DFT results

Cd6ZnS7 (space group #119) | PET-OMat-S+D3(BJ) (machine-learned potential) | elastic tensor component C44: 26.30 GPa